DFT results

Formula; System; Functional; Remark; Result
hydroxylated m-ZrO₂(1̄11) with 4.5 bridging OH/nm²; "reaction C2H5O* + H2O → EtOH + OH* at a full inhibitor layer of ethanol (bound by EtOH + OH* → C2H5O* + H2O; 4.5 per nm²), 1.33 nm² cell"; HSE06-D3(BJ)//r²SCAN+rVV10; "r2SCAN+rVV10 missed its lab check on layers' densities and losses; a lower path may exist"; "activation barrier from the adsorbed state 0.84 eV; transition-state energy relative to the separated reactants -0.34 eV"
amorphous WO₃ with 4.1 OH/nm² (native-oxide model for W) after O-H* + MoOF₄ → O-MoOF₃* + HF; reaction MoOF3* + H2 → MoHOF2* + HF, 1.46 nm² cell; r²SCAN+rVV10; "not checked against measurements; one patch of a glass that a learned potential made; the precursor's own reaction is doubtful"; "activation barrier from the adsorbed state 1.46 eV; transition-state energy relative to the separated reactants 1.34 eV; final-state energy with products adsorbed, relative to reactants at infinite separation 1.13 eV; ΔE_rxn (separated reactants → separated products) 1.63 eV; reaction energy from the separated reactants to the separated products, with the surface annealed 1.34 eV; energy of desorption of the volatile product 0.50 eV"
Si(100)-(2×1) surface with one NH₂ and one H per dimer and all NH₂ groups aligned on one side of the row; "reaction N-H* + Ru(EtCp)2 → N-Ru(EtCp)* + EtCpH (Ru(EtCp)2 = bis(ethylcyclopentadienyl)ruthenium) at a full inhibitor layer of butanethiol (bound by BuSH + NH2* → C4H9S* + NH3; 3.4 per nm²), less one molecule per cell,, 1.18 nm² cell"; optB88-vdW//r²SCAN+rVV10; "not checked against measurements; crowded by its periodic images"; activation barrier from the adsorbed state 3.29 eV
clean Ru(0001); "reaction C8H17S* → C8H17* + S* at a full inhibitor layer of 1-octanethiol (bound by OctSH → C8H17S* + ½ H2; 5.7 per nm²), 1.57 nm² cell"; optB88-vdW//r²SCAN+rVV10; r2SCAN+rVV10 missed its lab check on layers' densities and losses; activation energy barrier 0.69 eV
a-HfO₂ with an OH site density of 6.7 sites/nm²; "reaction [C2H5O]* + Hf(NEtMe)4 → NEtMe* + [C2H5O]Hf(NEtMe)3 (Hf(NEtMe)4 = tetrakis(ethylmethylamido)hafnium) at a full inhibitor layer of ethanol (bound by EtOH + OH* → C2H5O* + H2O; 5.9 per nm²), 1.19 nm² cell"; optB88-vdW//r²SCAN+rVV10; "not checked against measurements; crowded by its periodic images; from a constrained structure, not a true saddle; one patch of a glass that a learned potential made"; activation barrier from the adsorbed state 2.98 eV
amorphous Si₃N₄ with 4.3 × 10¹⁴ F/cm² and 4.3 × 10¹⁴ NH/cm²; reaction Ru(PhEt)(Et-chd) → Ru(PhEt)* + Et-chd (Ru(PhEt)(Et-chd) = (1-ethyl-1,4-cyclohexadiene)(ethylbenzene)ruthenium), 1.16 nm² cell; r²SCAN+rVV10; "this method missed its lab check on barriers; a higher saddle may lie on the way; a lower path may exist; an approximate top, which may be no true saddle; crowded by its periodic images; its edge-sharing tetrahedra may be unusually reactive; one patch of a glass that a learned potential made; the slab has a lower form"; activation barrier from the adsorbed state 2.05 eV
O-terminated TiN(111) with 1 ML O on the sites of the next N layer and H on 1/3 of the O atoms; reaction O-H* + Ru(PhEt)(Et-chd) → O-Ru(Et-chd)(PhEt·H)* (Ru(PhEt)(Et-chd) = (1-ethyl-1,4-cyclohexadiene)(ethylbenzene)ruthenium), 0.93 nm² cell; rev-vdW-DF2//r²SCAN+rVV10; "r2SCAN+rVV10 missed its lab check on barriers; a higher saddle may lie on the way; a structure isn't fully relaxed; crowded by its periodic images"; "activation barrier from the adsorbed state 1.47 eV; transition-state energy relative to the separated reactants 0.25 eV"
clean Cu(100); reaction HfCp(NMe2)3 → Hf(NMe2)3* + C5H5* (HfCp(NMe2)3 = (cyclopentadienyl)tris(dimethylamido)hafnium), 1.01 nm² cell; r²SCAN+rVV10; "this method missed its lab check on barriers; a higher saddle may lie on the way; crowded by its periodic images; the adsorbed molecule has a nearly broken bond"; activation barrier from the adsorbed state 0.92 eV
α-cristobalite SiO₂(101) surface with 4.9 NH₂ groups per nm²; reaction Mo(CO)6 → Mo(CO)5* + CO, 1.63 nm² cell; HSE06-D3(BJ)//r²SCAN+rVV10; "r2SCAN+rVV10 missed its lab check on barriers; the slab has a lower form; the surface is metastable, as it has a lower form"; "activation barrier from the adsorbed state 1.13 eV; transition-state energy relative to the separated reactants 0.56 eV"
Ru(0001) surface covered by disordered RuO₂ with 3.8 OH/nm² (Ru native-oxide model); reaction RuCpEt(CO)2 → RuC7H5O2* + C2H5* (RuCpEt(CO)2 = dicarbonyl(cyclopentadienyl)(ethyl)ruthenium), 1.57 nm² cell; rev-vdW-DF2//r²SCAN+rVV10; "r2SCAN+rVV10 missed its lab check on barriers; its electronic state is in doubt; one patch of a glass that a learned potential made"; "activation barrier from the adsorbed state 1.27 eV; transition-state energy relative to the separated reactants 0.45 eV"
amorphous MoO3 with 4.1 OH per nm² (a model of molybdenum's native oxide), carrying the product of O-H* + MoO2(acac)2 → O-MoO2(acac)* + Hacac; reaction MoO2(acac)* + H2 → MoHO(OH)(acac)*, 1.46 nm² cell; rev-vdW-DF2//r²SCAN+rVV10; "not checked against measurements; a structure isn't fully relaxed; one patch of a glass that a learned potential made; the precursor's own reaction is doubtful"; activation barrier from the adsorbed state 1.74 eV
amorphous Ta₂O₅ with 4.7 OH/nm² after Ru(chd)(CO)₃ → Ru(chd)(CO)₂* + CO; reaction Ru(chd)(CO)2* + H2 → RuH(CO)2(chd·H)* (and then RuC8H10O2 leaves to the gas), 1.27 nm² cell; r²SCAN+rVV10; "not checked against measurements; a higher saddle may lie on the way; a lower path may exist; one patch of a glass that a learned potential made; the precursor's own reaction is doubtful; the saddle may be that of another motion; the slab has a lower form"; "activation barrier from the adsorbed state 0.81 eV; transition-state energy relative to the separated reactants 0.71 eV"
wz-CoO(0001) with 5.7 bridging OH nm⁻², as a model of the native oxide on cobalt; reaction Ru(PhEt)(Et-chd) → Ru(PhEt)* + Et-chd (Ru(PhEt)(Et-chd) = (1-ethyl-1,4-cyclohexadiene)(ethylbenzene)ruthenium), 1.40 nm² cell; optB88-vdW//r²SCAN+rVV10; "r2SCAN+rVV10 missed its lab check on barriers; a lower path may exist; crowded by its periodic images; this method nearly closes the oxide's gap"; activation barrier from the adsorbed state 1.04 eV
bare Ge(100), with buckled dimers (p(2×2)); reaction Si2H6 → SiH2(SiH3)* + H*, 1.28 nm² cell; r²SCAN+rVV10; "this method missed its lab check on barriers; a lower path may exist"; "activation barrier from the adsorbed state 0.44 eV; transition-state energy relative to the separated reactants -0.11 eV"
Si₀.₅Ge₀.₅(100)-2×1 surface with one hydrogen atom bonded to each end of every dimer; reaction Ge-H* + RuO4 → Ge-(RuO4·H)*, 1.22 nm² cell; r²SCAN+rVV10; "this method missed its lab check on barriers; a lower, reacted state exists; one random arrangement of the alloy"; activation barrier from the adsorbed state 0.09 eV
clean W(110); "reaction Ru(tmm)(CO)3 → C7H5O3Ru* + H* (by C-H scission; Ru(tmm)(CO)3 = tricarbonyl(trimethylenemethane)ruthenium) at a full inhibitor layer of acetylacetone (enol) (bound by Hacac → C5H7O2* + ½ H2; 2.7 per nm²), 1.48 nm² cell"; rev-vdW-DF2//r²SCAN+rVV10; "not checked against measurements; an unconfirmed saddle; the top may be a constrained point on the way into the layer"; activation barrier from the adsorbed state 2.70 eV